pristine Cu(111), reaction HfCp(NMe2)3 → C11H22HfN3* + H* (by C-H scission; HfCp(NMe2)3 = (cyclopentadienyl)tris(dimethylamido)hafnium) at a full inhibitor layer of aniline (bound by aniline → C6H6N* + ½ H2; 5.4 per nm²), 1.48 nm² slab cell, gas phase at 10 Pa / transition-state theory on optB88-vdW//r2SCAN+rVV10 (remark: not checked against measurements; a surface atom is drawn up, over an unknown barrier; from a constrained structure, not a true saddle; the final products' energy is unknown; with estimated vibrations) / log10 of net reaction events per site per second at 150 °C, disregarding competing reactions -28.5 / log10 of net reaction events per site per second at 250 °C, disregarding competing reactions -23.5 / log10 of net reaction events per site per second at 350 °C, disregarding competing reactions -20.2
Al0.75Sc0.25N (wurtzite), Y content 16.7% of cation sites, film orientation (0001), -2% biaxial strain, single quasi-random Al28Sc12Y8N48 supercell, lowest unconstrained path located for switching 48 formula units / GGA-PBEsol (remark: not checked against measurements) / polarization switching barrier 46.9 meV per formula unit
methyl-functionalized amorphous SiO2 (model of SiOCH) with 2.8 Si-CH3/nm² and 1.4 OH/nm², reaction O-H* + SiH(NMe2)3 → O-Si(NMe2)3* + H2 (SiH(NMe2)3 = tris(dimethylamino)silane), 1.45 nm² supercell / r2SCAN+rVV10 (remark: one patch of a glass that a learned potential made; the slab may have a lower form) / net Bader charge of the reacting O atom at the TS -1.55 e / net Bader charge of the reacting Si atom at the TS 3.16 e
CBr2I⁺ + Br dissociation channel of the isolated, rearranged CBr3I⁺ ion / ωB97M-V//ωB97X-D3(BJ) (remark: not checked against measurements; the ion is at best metastable) / energy change on dissociation at 0 K 0.38 eV
P21/c HfO2 with 9.38% of the cations replaced by Ce, relaxed lattice parameters and positions (zero stress), one Hf29Ce3O64 SQS, no configurational averaging / r2SCAN+rVV10 (remark: not checked against measurements) / theoretical VBM–CBM gap (counting any defect levels) 2.44 eV
non-polar orthorhombic (Pbcn) HfO2 with Ce on 6.25% of the cation sites, with the dopants filling adjacent cation planes in turn, normal to the polar phase's c axis, Hf30Ce2O64 supercell, zero stress / GGA-PBEsol (remark: not checked against measurements) / theoretical VBM–CBM gap (counting any defect levels) 2.29 eV
bare Ru(0001) surface, Hf atom (bonded to 3 N and 5 C) of intact adsorbed HfCp(NMe2)3, surface concentration Γ = 0.99 nm⁻² / r2SCAN ΔSCF on r2SCAN+rVV10 geometries (remark: its lab check passed, but had no case like this; its calibration, in a metal, may not carry over; less sure for a transition metal in a compound) / Hf 4f7/2 XPS peak position on a Fermi-referenced binding-energy scale calibrated with one measured line 15.86 eV
indium gallium oxide (amorphous, 1 In per 2 Ga), Ga atom (bonded to 4 O; 3.51 Å from the defect) at interstitial H (charge +1; as a hydroxyl; nearest metals Ga at 2.3 Å, In at 2.5 Å, In at 2.5 Å, Ga at 2.7 Å and Ga at 2.9 Å) / r²SCAN (remark: not checked against measurements; a learned potential made the glass; without the cell's charged background, about 0.2 eV higher per unit of positive charge; with the core hole its sign may differ) / initial-state contribution to the Ga 1s binding energy shift from the average over Ga atoms in the defect-free film 0.17 eV / ΔEB(Ga 1s, initial state) with respect to the same site in the defect-free cell 0.10 eV
Pca2_1 HfO2 (010) slab in vacuum (4 cation layers), polar axis [001], F-substituted surfaces, 2 O per 26 Å² on each face exchanged for 2 F apiece / r2SCAN+rVV10 (remark: not checked against measurements; it may have no barrier to the lower form; only metastable) / specific surface energy (mean of both faces, relative to the crystal and free HF and H2O at 0 K) -0.85 J/m^2 / energy with respect to the bulk monoclinic (P21/c) phase and isolated HF and H2O molecules at 0 K -303.7 meV per cation / ΔE per O → 2 F exchange vs. the bare slab (HF in, H2O out, negative if favorable) -2.597 eV / energy relative to the most stable structure found for this film 195 meV per cation / abs(E_vac(top face) − E_vac(bottom face)) 2.31 eV / ionization potential change ΔI compared with the bare slab (bulk valence band top to vacuum level, both faces averaged) 1.09 eV
OH-terminated amorphous Al2O3 (7.2 OH nm⁻²), 1-octanethiol adsorbed, 2.22 nm² slab cell, gas phase at 10 Pa / transition-state theory on optB88-vdW//r2SCAN+rVV10 (remark: not checked against measurements; one patch of a glass that a learned potential made; the slab has a lower form) / log10(θ) at adsorption-desorption equilibrium for the intact molecule, 250 °C, reactions ignored -1.9
dimerized Ge(100)-(2×1) with one terminal Ge-H bond per dimer atom, etch step (*Ge)2GeF2 + H2O(g) → (*Ge)GeF2(OH) + *GeH (H2O breaking the Ge-Ge back bond; once the site has reacted with 1 HF), 1.28 nm² surface cell / transition-state theory on r2SCAN+rVV10 (remark: this method missed its lab check on barriers) / log10 of the reaction rate per free site in s⁻¹ from the gas phase at 1 Torr and 25 °C -16.5 / log10 of the reaction rate per free site in s⁻¹ from the gas phase at 1 Torr and 250 °C -8.3 / log10 of the reaction rate per free site in s⁻¹ from the gas phase at 1 Torr and 600 °C -3.8 / base-10 logarithm of the first-order rate constant in s⁻¹ for reaction of the adsorbed reactant at 25 °C -13.0 / base-10 logarithm of the first-order rate constant in s⁻¹ for reaction of the adsorbed reactant at 250 °C -2.6 / base-10 logarithm of the first-order rate constant in s⁻¹ for reaction of the adsorbed reactant at 600 °C 3.0
wurtzite Al0.83Sc0.17N with charge-compensating vacancies on 2.08% of cation sites and 2.08% of N sites, relaxed lattice parameters and positions (zero stress), one Al39Sc8N47 SQS, no configurational averaging / r2SCAN+rVV10 / lattice constant a 3.185 Å / c 4.995 Å